DFT results

## rock-salt hafnium(IV) carbide (Fm3̄m, no. 225)
DFT (PBE) results
DOS near E_F (about ±0.2 eV): 0.138 states/eV per atom

## MnVAs2Br2 (Pm)
DFT-LDA results
remark: doubtful
DOS near E_F (about ±0.2 eV): 0.793 states/eV per atom
spin polarisation near the Fermi level: -44.01 %

## ZnInGe (F-43m)
DFT (PBEsol) results
DOS near E_F (about ±0.2 eV): 0.511 states/eV per atom
mean carrier speed at the Fermi energy: 9.330 10⁵ m/s
polarization-averaged intraband plasma energy: 7.851 eV
direction-averaged resistivity scaling figure of merit (ρ_0λ): 8.625 10⁻¹⁶ Ω m²

## tetragonal Al₂FeMn (P4/mmm, no. 123)
DFT (PBEsol) results
DOS near E_F (about ±0.2 eV): 1.007 states/eV per atom
mean carrier speed at the Fermi energy: 2.400 10⁵ m/s
spin polarisation near the Fermi level: -78.40 %
largest on-site spin moment: 1.969 μ_B